- tetragonal CsRb2Fe2F7 [#139]: r²SCAN calculated gap between occupied and unoccupied bands at the sampled k-points (may overestimate the band gap, reported as 0 below 0.1 eV) 1.33 eV
- orthorhombic V3Ru2Rh3 [#55]: PBE calculated gap between occupied and unoccupied bands at the sampled k-points (may overestimate the band gap, reported as 0 below 0.1 eV) 0.00 eV
- tetragonal Dy2Ni2In [#127]: PBE (remark: 4f levels left out) calculated gap between occupied and unoccupied bands at the sampled k-points (may overestimate the band gap, reported as 0 below 0.1 eV) 0.00 eV
- NaNi3O2F6 [P21/c]: r²SCAN calculated gap between occupied and unoccupied bands at the sampled k-points (may overestimate the band gap, reported as 0 below 0.1 eV) 0.00 eV
- rhombohedral Sm2NiAl6Ge4 [#166]: PBE (remark: 4f levels left out) calculated gap between occupied and unoccupied bands at the sampled k-points (may overestimate the band gap, reported as 0 below 0.1 eV) 0.00 eV
- hexagonal BaMn6Ni3P5 [#194]: PBE calculated gap between occupied and unoccupied bands at the sampled k-points (may overestimate the band gap, reported as 0 below 0.1 eV) 0.00 eV
- Rb2VI6O18 [P-1]: r²SCAN calculated gap between occupied and unoccupied bands at the sampled k-points (may overestimate the band gap, reported as 0 below 0.1 eV) 0.81 eV
- KCdMn2F7 [Imma]: PBE+U calculated gap between occupied and unoccupied bands at the sampled k-points (may overestimate the band gap, reported as 0 below 0.1 eV) 1.86 eV
- orthorhombic La2TiCrO7 [#36]: PBE+U calculated gap between occupied and unoccupied bands at the sampled k-points (may overestimate the band gap, reported as 0 below 0.1 eV) 0.89 eV
- tetragonal HgFeF4 [#140]: r²SCAN calculated gap between occupied and unoccupied bands at the sampled k-points (may overestimate the band gap, reported as 0 below 0.1 eV) 0.00 eV
- rhombohedral Mg3Ni3MnO8 [#166]: r²SCAN calculated gap between occupied and unoccupied bands at the sampled k-points (may overestimate the band gap, reported as 0 below 0.1 eV) 1.95 eV
- orthorhombic AgNiHfF7 [#63]: r²SCAN calculated gap between occupied and unoccupied bands at the sampled k-points (may overestimate the band gap, reported as 0 below 0.1 eV) 2.86 eV
- orthorhombic Cs2SnCoO3 [#62]: r²SCAN calculated gap between occupied and unoccupied bands at the sampled k-points (may overestimate the band gap, reported as 0 below 0.1 eV) 1.47 eV
- monoclinic V4CdO8 [#12]: PBE+U calculated gap between occupied and unoccupied bands at the sampled k-points (may overestimate the band gap, reported as 0 below 0.1 eV) 0.91 eV
- monoclinic MgMn7Cr4O16 [#5]: r²SCAN calculated gap between occupied and unoccupied bands at the sampled k-points (may overestimate the band gap, reported as 0 below 0.1 eV) 0.95 eV
- orthorhombic BaSr2MnF10 [#63]: r²SCAN calculated gap between occupied and unoccupied bands at the sampled k-points (may overestimate the band gap, reported as 0 below 0.1 eV) 0.95 eV
- monoclinic SrFe2Bi2 [#6]: PBE calculated gap between occupied and unoccupied bands at the sampled k-points (may overestimate the band gap, reported as 0 below 0.1 eV) 0.00 eV
- monoclinic CdFe4O7 [#15]: PBE+U calculated gap between occupied and unoccupied bands at the sampled k-points (may overestimate the band gap, reported as 0 below 0.1 eV) 2.80 eV
- orthorhombic Tm3CoGa8Ge2 [#47]: PBE (remark: 4f levels left out) calculated gap between occupied and unoccupied bands at the sampled k-points (may overestimate the band gap, reported as 0 below 0.1 eV) 0.00 eV
- orthorhombic Nd3NiGa10 [#47]: PBE (remark: 4f levels left out) calculated gap between occupied and unoccupied bands at the sampled k-points (may overestimate the band gap, reported as 0 below 0.1 eV) 0.00 eV
- Ba5Ti4CrO15 [Cmmm]: r²SCAN calculated gap between occupied and unoccupied bands at the sampled k-points (may overestimate the band gap, reported as 0 below 0.1 eV) 0.00 eV
- cubic LiLu4Co [#216]: PBE calculated gap between occupied and unoccupied bands at the sampled k-points (may overestimate the band gap, reported as 0 below 0.1 eV) 0.00 eV
- monoclinic Cd2V3O8 [#12]: PBE+U calculated gap between occupied and unoccupied bands at the sampled k-points (may overestimate the band gap, reported as 0 below 0.1 eV) 1.54 eV
- orthorhombic RbZnCrF6 [#74]: r²SCAN calculated gap between occupied and unoccupied bands at the sampled k-points (may overestimate the band gap, reported as 0 below 0.1 eV) 2.50 eV
- orthorhombic Ba2La2Mn4O11 [#65]: r²SCAN calculated gap between occupied and unoccupied bands at the sampled k-points (may overestimate the band gap, reported as 0 below 0.1 eV) 0.00 eV
- monoclinic Ag2CrFeO4 [#5]: PBE+U calculated gap between occupied and unoccupied bands at the sampled k-points (may overestimate the band gap, reported as 0 below 0.1 eV) 1.63 eV
- monoclinic Cu2Bi2Cr2O9 [#14]: r²SCAN calculated gap between occupied and unoccupied bands at the sampled k-points (may overestimate the band gap, reported as 0 below 0.1 eV) 0.81 eV
- orthorhombic SrTlMnO3 [#64]: r²SCAN calculated gap between occupied and unoccupied bands at the sampled k-points (may overestimate the band gap, reported as 0 below 0.1 eV) 0.00 eV
- hexagonal Sr2Ca2Co3F14 [#189]: PBE+U calculated gap between occupied and unoccupied bands at the sampled k-points (may overestimate the band gap, reported as 0 below 0.1 eV) 2.83 eV
- orthorhombic V5BO9 [#36]: r²SCAN calculated gap between occupied and unoccupied bands at the sampled k-points (may overestimate the band gap, reported as 0 below 0.1 eV) 0.30 eV
- monoclinic VSeO4 [#14]: PBE+U calculated gap between occupied and unoccupied bands at the sampled k-points (may overestimate the band gap, reported as 0 below 0.1 eV) 1.76 eV
- trigonal V17Au3Sn6 [#157]: PBE calculated gap between occupied and unoccupied bands at the sampled k-points (may overestimate the band gap, reported as 0 below 0.1 eV) 0.00 eV